With PBEsol, we obtain for yttrium-site barium (Ba_Y) in orthorhombic lanthanum yttrium oxide (space group Pnma) (25% Ba doping) a calculated largest spacing between adjacent energy levels near the Fermi level of 3.685 eV and a calculated E_LUMO − E_HOMO of 0.268 eV. With r2SCAN, we obtain for a (010)-oriented InGa2P2Sb surface (space group Imm2) (4.1 Å thick film) an average nearest-neighbor distance ⟨dNN⟩ of 2.389 angstrom, a geometric slab thickness excluding atomic radii of 5.764 angstrom and a shortest interatomic distance of 2.273 angstrom. Calculations on a (110)-oriented Mg4MnPd5 surface (space group P4/mmm) (6.4 Å thick film) with r2SCAN (remark: not the ground state) yield a calculated electronic band gap of 0.00 eV. Calculations on Sb substituting for S in MnS (space group Cmc21) (1 in 16) with r2SCAN (remark: doubtful: it includes the strain energy of another functional's geometry) yield an energy of substitution of 5.05 eV. With PBEsol, we obtain for the neutral chromium vacancy (V_Cr) in MnCr2Se4 (space group P-1) (28-atom supercell, elemental reference states) an energy of formation of 1.29 eV. Calculations on Zr4TaNb4V3N4 (space group I4mm) with r2SCAN yield a mass density of 8.049 g/cm^3, an average nearest-neighbor distance ⟨dNN⟩ of 2.266 angstrom, a lattice parameter a of 4.635 angstrom, a c of 21.63 angstrom, an average distance between each Ta atom and its closest neighbour of 2.743 angstrom and an average distance between each V atom and its closest neighbour of 2.234 angstrom. With HSE06, we obtain for the (100) surface of BaSr8Ca4 (space group I4/m) (14.8 Å film) a workfunction of 2.59 eV. With r2SCAN, we obtain for the (11-20) surface of Cr2SbTe6 (space group P-31m) (10.5 Å film) (remark: not the ground state) a specific surface energy of 0.46 J/m².